Simulation summary

amorphous InGaZnO4 cooled from the melt at 270 K/ps, O atom (bonded to 3 In at 2.12 to 2.18 Å), sample 1, generated by quenching, no defect introduced; LAK on r2SCAN geometries (remark: such values missed their lab check; a learned potential made the glass); quadrupole coupling C_Q of ¹⁷O 3.82 MHz
amorphous In-Ga-Zn oxide (In:Ga:Zn = 2:1:3), O atom (bonded to 1 In and 2 Zn; 2.77 Å from the defect) at interstitial H (charge -1; as H on metal; nearest metals Zn at 1.7 Å, In at 2.0 Å, Zn at 3.0 Å, In at 3.0 Å and Zn at 3.5 Å); DFT-r2SCAN (remark: such values missed their lab check; a learned potential made the glass; usually not the lowest form at this charge); quadrupole coupling C_Q of ¹⁷O 5.43 MHz; field-gradient asymmetry η 0.63
a-InGaZnO (In:Ga:Zn = 10:1:1), O atom (bonded to 3 In; 3.13 Å from the defect) at an O vacancy (charge 0; the missing O was bonded to 3 In; nearest metals In at 1.9 Å, In at 2.0 Å, In at 2.3 Å, In at 3.5 Å and In at 3.8 Å); HSE06 on r2SCAN geometries (remark: such values missed their lab check; a learned potential made the glass; it may ionize in a larger cell); quadrupole coupling C_Q of ¹⁷O 5.69 MHz
a-InGaZnO (In:Ga:Zn = 1:1:4), O atom (bonded to 1 In, 2 Ga and 1 Zn at 1.89 to 2.17 Å), sample 3, generated by quenching, no defect introduced; HSE06 on r2SCAN geometries (remark: such values missed their lab check; a learned potential made the glass); quadrupole coupling C_Q of ¹⁷O 1.40 MHz
amorphous indium-zinc oxide (1:1 In:Zn), O atom (bonded to 3 In and 1 Zn at 2.05 to 2.20 Å), sample 2, generated by quenching, no defect introduced; LAK on r2SCAN geometries (remark: such values missed their lab check; a learned potential made the glass); quadrupole coupling C_Q of ¹⁷O 1.28 MHz
a-InGaZnO (In:Ga:Zn = 1:3:2), O atom (bonded to 1 In, 2 Ga and 1 Zn at 1.93 to 2.21 Å), sample 3, generated by quenching, no defect introduced; LAK on r2SCAN geometries (remark: such values missed their lab check; a learned potential made the glass; the sign means little, as η is near 1); quadrupole coupling C_Q of ¹⁷O -2.53 MHz
a-InGaZnO (In:Ga:Zn = 2:1:2), O atom (bonded to 2 In, 1 Ga and 1 Zn; 2.38 Å from the defect) at an O vacancy holding one H (charge +1; as H on metal; the missing O was bonded to 1 In, 1 Ga and 1 Zn; nearest metals Ga at 1.6 Å, Zn at 2.0 Å, In at 2.4 Å, Zn at 3.5 Å and Zn at 3.7 Å); HSE06 on r2SCAN geometries (remark: such values missed their lab check; a learned potential made the glass); quadrupole coupling C_Q of ¹⁷O 2.64 MHz
amorphous In-Ga-Zn oxide (In:Ga:Zn = 4:1:1), O atom (bonded to 1 In, 1 Ga and 2 Zn; 3.59 Å from the defect) at interstitial H (charge -1; as H on metal; nearest metals In at 1.8 Å, In at 2.5 Å, In at 2.9 Å, Zn at 3.3 Å and Zn at 3.5 Å); DFT-r2SCAN (remark: such values missed their lab check; a learned potential made the glass; usually not the lowest form at this charge; includes a lasting rearrangement of the glass); quadrupole coupling C_Q of ¹⁷O 2.96 MHz; field-gradient asymmetry η 0.45
amorphous In-Ga-Zn oxide (In:Ga:Zn = 4:2:3), O atom (bonded to 3 In; 3.18 Å from the defect) at an O vacancy holding one H (charge -1; as H on metal; the missing O was bonded to 3 In; nearest metals In at 1.4 Å, In at 2.1 Å, In at 2.3 Å, Zn at 2.9 Å and Zn at 3.3 Å); LAK on r2SCAN geometries (remark: such values missed their lab check; a learned potential made the glass; it may ionize in a larger cell; metals trap two of the electrons, and in HSE06 such forms are almost never as stable as charge +1; the sign means little, as η is near 1); quadrupole coupling C_Q of ¹⁷O -3.44 MHz
a-InGaZnO (In:Ga:Zn = 5:1:3), O atom (bonded to 1 In, 1 Ga and 2 Zn; 3.10 Å from the defect) at an O vacancy holding two H (charge 0; as two H on metals; the missing O was bonded to 3 In and 1 Ga; nearest metals Ga at 1.9 Å, In at 2.3 Å, In at 2.3 Å, In at 2.4 Å and In at 3.5 Å); DFT-r2SCAN (remark: such values missed their lab check; a learned potential made the glass); quadrupole coupling C_Q of ¹⁷O 2.52 MHz; field-gradient asymmetry η 0.08